First-principles data

crystal, space group, system, method, remark, result
Ba2Au2SnAs, P-6m2, "neutral As vacancy, 24-atom cell", MS0, doubtful, density of states within about 0.4 eV of the Fermi level 0.404 states/eV per atom
Ba2Au3Ge, Pmm2, -, r2SCAN meta-GGA, -, density of states within about 0.4 eV of the Fermi level 0.501 states/eV per atom
La5YAs6, C2/m, -, MS1, -, density of states within about 0.4 eV of the Fermi level 0.104 states/eV per atom
Pd2B, Pnnm, "aluminum on the boron site (Al(B)), 1 in 8", WC, -, density of states within about 0.4 eV of the Fermi level 0.275 states/eV per atom
RhPd12Ag3, P4/mmm, "neutral Pd vacancy (site 3 of 5), 32-atom cell", r2SCAN meta-GGA, doubtful, density of states within about 0.4 eV of the Fermi level 0.986 states/eV per atom; spin polarisation near the Fermi level -27.86 %; net spin moment of the cell 9.166 μB
Ca3Zn3Cd, Imm2, -, optB88-vdW, -, density of states within about 0.4 eV of the Fermi level 0.684 states/eV per atom; energy of mixing from Ca3Zn4 and Ca3Cd4 in the Immm structure 23.34 meV/atom
Ca2AuCuP2, P-6m2, "neutral gold on the calcium site (Au(Ca)), 24-atom cell", DFT-LDA, "doubtful: the average over energy may be far from the value at the Fermi level itself, and can even change the other way", density of states within about 0.4 eV of the Fermi level 0.133 states/eV per atom
BaMgAg, Pnma, "Li substituting for Mg, 1 in 8", r2SCAN+SOC, -, density of states within about 0.4 eV of the Fermi level 0.654 states/eV per atom
LaMnNP, P4/nmm, "neutral phosphorus vacancy (V(P)), 32-atom cell", r2SCAN meta-GGA, -, density of states within about 0.4 eV of the Fermi level 0.264 states/eV per atom; spin polarisation near the Fermi level 8.32 %; net spin moment of the cell 17.44 μB; largest spin moment on one atom 2.564 μB
Sc3ZrO, Cm, "neutral oxygen vacancy (V(O)) (next to 6 Sc), 30-atom cell", HSEsol, -, density of states within about 0.4 eV of the Fermi level 0.800 states/eV per atom
SnTe2, P6_3mc, "bismuth on the tin site (Bi(Sn)), 1 in 8", vdW-DF3-opt1, -, density of states within about 0.4 eV of the Fermi level 0.604 states/eV per atom
CaY2InN, P4/mmm, -, AM05, -, density of states within about 0.4 eV of the Fermi level 0.382 states/eV per atom
Y4Au3Al, Pmm2, "zinc on the gold site (Zn(Au)) (site 1 of 3), 1 in 12", r2SCAN meta-GGA, -, density of states within about 0.4 eV of the Fermi level 0.783 states/eV per atom
B3N2As, P3m1, "neutral nitrogen self-interstitial (N(i)), 48-atom cell", HSE06 hybrid DFT, -, density of states within about 0.4 eV of the Fermi level 0.036 states/eV per atom
Ca2Cu4GaSi3, P-4m2, -, r2SCAN+SOC, -, density of states within about 0.4 eV of the Fermi level 0.380 states/eV per atom
Ru4BeSn7, Cm, close pair, DFT (PBEsol), -, density of states within about 0.4 eV of the Fermi level 0.616 states/eV per atom
Hf2Zr2C, C2/m, -, HSE06 hybrid DFT, -, density of states within about 0.4 eV of the Fermi level 0.540 states/eV per atom
TiV2Ir, P4_2/mmc, "neutral vanadium on the iridium site, 32-atom cell", HSE12s, -, density of states within about 0.4 eV of the Fermi level 0.652 states/eV per atom
Co2Al5, P63/mmc, "Mn substituting for Al (next to 6 Al and 6 Co), 1 in 20", AM05, -, density of states within about 0.4 eV of the Fermi level 0.357 states/eV per atom; spin polarisation near the Fermi level 3.30 %; net spin moment of the cell 3.232 μB; largest spin moment on one atom 2.523 μB
HfTiTaPd, P4mm, "tungsten on the titanium site (W(Ti)), 1 in 8", rMS-RPBEl, -, density of states within about 0.4 eV of the Fermi level 0.900 states/eV per atom
Ta6CoC3S6, C2/m, "neutral Ta vacancy (6-fold site), 32-atom cell", r2SCAN meta-GGA, -, density of states within about 0.4 eV of the Fermi level 0.347 states/eV per atom; spin polarisation near the Fermi level -5.92 %; net spin moment of the cell 4.089 μB; largest spin moment on one atom 1.960 μB
TaW3SSe7, Cm, -, EV93, -, density of states within about 0.4 eV of the Fermi level 0.261 states/eV per atom
BeAg2SnTe4, I-42m, "mercury on the silver site (Hg(Ag)), 1 in 8", DFT-LDA, "doubtful: the average over energy may be far from the value at the Fermi level itself, and can even change the other way", density of states within about 0.4 eV of the Fermi level 0.265 states/eV per atom
Hf4SiN3, P63/mmc, "S substituting for N (site 1 of 2), 1 in 18", r2SCAN meta-GGA, "doubtful: the k-mesh, or the interpolation on it, may be too coarse", density of states within about 0.4 eV of the Fermi level 0.357 states/eV per atom
Co2Pt5Ni3, C2/m, -, OFR2, -, density of states within about 0.4 eV of the Fermi level 1.158 states/eV per atom; spin polarisation near the Fermi level -45.42 %; largest spin moment on one atom 1.968 μB
A15 V3Co, -, "platinum on the cobalt site (Pt(Co)), 1 in 8", DFT-LDA, -, density of states within about 0.4 eV of the Fermi level 1.128 states/eV per atom
Pt3Ag2, P-3m1, "iron on the platinum site (Fe(Pt)) (next to 3 Ag and 9 Pt), 1 in 21", DFT (PBEsol), -, density of states within about 0.4 eV of the Fermi level 0.747 states/eV per atom; spin polarisation near the Fermi level -6.16 %; net spin moment of the cell 4.705 μB; largest spin moment on one atom 3.313 μB
Zr2Ni3Sn2, R3m, "neutral tin on the zirconium site (Sn(Zr)) (13-fold site), 28-atom cell", HSE06 hybrid DFT, -, density of states within about 0.4 eV of the Fermi level 0.229 states/eV per atom
Al5BN3As3, P3m1, "neutral nitrogen vacancy (V(N)) (site 1 of 3), 48-atom cell", DFT (PBEsol), -, density of states within about 0.4 eV of the Fermi level 0.159 states/eV per atom
La26As13Te12Br, R3, -, DFT (PBEsol), -, density of states within about 0.4 eV of the Fermi level 0.512 states/eV per atom
YPtPdIn, P-3m1, "neutral yttrium on the indium site (Y(In)) (next to 6 Pd), 32-atom cell", HISS, -, density of states within about 0.4 eV of the Fermi level 0.425 states/eV per atom
La3Pd2Ge4, C2/m, -, TASK, -, density of states within about 0.4 eV of the Fermi level 0.438 states/eV per atom